GaVO2 (space group R-3m) by r²SCAN+D3(BJ) (remark: doubtful: the cells may be in different spin or electronic states, so their differences needn't come from the stated change) -> cell volume per atom 11 Å³ per atom
AlY3N (space group Pm-3m) by DFT (LDA) -> cell volume per atom 20 Å³ per atom